With PBEsol, we obtain for FeCo4Mn (P3m1) a density of states within about 0.2 eV of the Fermi level of 1.339 states/eV per atom, a spin polarisation near the Fermi level of -0.92 %, a shear modulus (Hill average) of 117.9 GPa, a Young's modulus (Hill average) of 297.2 GPa, an elastic constant C11 of 406.5 GPa and an elastic constant C12 of 180.3 GPa. Calculations on Zr₂Au₄ZnAl intermetallic (P3̄m1, No. 164) with r2SCAN yield a density of states within about 0.2 eV of the Fermi level of 0.425 states/eV per atom. With PBEsol, we obtain for HfPtPdCu intermetallic (I4̄m2, No. 119) ((001)-plane biaxial strain: +1.6%) a density of states within about 0.2 eV of the Fermi level of 0.369 states/eV per atom, a mean Fermi velocity of 5.518 10⁵ m/s and a mean in-plane stress, positive in tension of 3.957 GPa. Calculations on TiAu₂Al intermetallic (P6₃/mmc, No. 194) with PBEsol yield a density of states within about 0.2 eV of the Fermi level of 0.624 states/eV per atom, a shear modulus (Hill average) of 55.48 GPa, a Young's modulus (Hill average) of 148.5 GPa, an elastic constant C11 of 232.8 GPa, an elastic constant C12 of 126.1 GPa and an elastic constant C13 of 98.91 GPa. Calculations on hcp nickel (+3% [11̄00]/[112̄0] shear strain) with LDA yield a density of states within about 0.2 eV of the Fermi level of 1.978 states/eV per atom, a mean Fermi velocity of 2.003 10⁵ m/s, a spin polarisation near the Fermi level of -82.05 % and a largest spin moment on one atom of 0.639 μB. As measured, unstrained Ni (fcc, Fm-3m) has an ordered moment of 0.6 μB (for Ni, 0 K, neutron diffraction). With mBEEF, we obtain for Nb₂Mn₃Ge (niobium manganese germanide) (R3̄m, No. 166) a density of states within about 0.2 eV of the Fermi level of 0.844 states/eV per atom, a spin polarisation near the Fermi level of -19.89 % and a largest spin moment on one atom of 2.251 μB. With r²SCAN+D3(BJ), we obtain for molybdenum diphosphide (MoP₂) (C2/m, No. 12) ((001) plane strained biaxially by +3%, remaining dimensions unchanged) a density of states within about 0.2 eV of the Fermi level of 0.276 states/eV per atom, an energy relative to the unstrained cell of 33.04 meV/atom and a mean in-plane stress, positive in tension of 11.31 GPa. With LDA, we obtain for HfZrCo4 (F-43m) a density of states within about 0.2 eV of the Fermi level of 1.216 states/eV per atom. Calculations on Ca2N2F (C2/c) with PBEsol yield a density of states within about 0.2 eV of the Fermi level of 0.277 states/eV per atom, a shear modulus (Hill average) of 36.98 GPa, a Young's modulus (Hill average) of 94.64 GPa, a Poisson's ratio (Hill average) of 0.280, a longitudinal speed of sound in a polycrystal of 6.445 km/s and a transverse speed of sound in a polycrystal of 3.564 km/s. Calculations on Pt₂IrGe (platinum iridium germanide) (Fmmm, No. 69) with SG4 yield a density of states within about 0.2 eV of the Fermi level of 0.670 states/eV per atom. With optB88-vdW, we obtain for ZrPtSe₂Te₂ (P3m1, No. 156) (ε = +1.5% along [112̄0], all other strain components zero) a density of states within about 0.2 eV of the Fermi level of 0.226 states/eV per atom. Calculations on dicalcium cuprate (Ca₂CuO₃) (Immm, No. 71) ((100)-plane biaxial strain: -1%) with optB88-vdW yield a density of states within about 0.2 eV of the Fermi level of 0.118 states/eV per atom.